First-principles data

Within r2SCAN+D3(BJ), rhombohedral magnesium telluride (R-3m) (-0.5% biaxial strain in the (0001) plane) is found to have an out-of-plane strain ε⊥ for the (0001) orientation of 0.277 %.
rhombohedral CoNi3 (R-3m) (+0.8% biaxial strain in the (0001) plane) was studied in r2SCAN, where its out-of-plane strain ε⊥ for the (0001) orientation equals -0.434 %.
Al4P2AsSb (R3m) (-1.5% biaxial strain in the (0001) plane) was studied in r2SCAN, where its out-of-plane strain ε⊥ for the (0001) orientation equals 0.745 %.
Within r2SCAN+D3(BJ), rhombohedral Te2Se (R3m) (-1.2% biaxial strain in the (0001) plane) is found to have an out-of-plane strain ε⊥ for the (0001) orientation of 0.934 %.
Within HSE06, rhombohedral zinc sulphide (R3m) (+1.5% biaxial strain in the (0001) plane) is found to have an out-of-plane strain ε⊥ for the (0001) orientation of -0.892 %.
Within r2SCAN, hexagonal silver(I) fluoride (P6_3/mmc) (+1.2% biaxial strain in the (0001) plane) is found to have an out-of-plane strain ε⊥ for the (0001) orientation of -1.288 %.
trigonal ordered AlP0.5As0.5 (P3m1) (-2.4% biaxial strain in the (0001) plane) was studied in r2SCAN, where its out-of-plane strain ε⊥ for the (0001) orientation equals 1.131 %.
rhombohedral Ir4Ni (R-3m) (-1% biaxial strain in the (0001) plane) was studied in r2SCAN, where its out-of-plane strain ε⊥ for the (0001) orientation equals 0.586 %.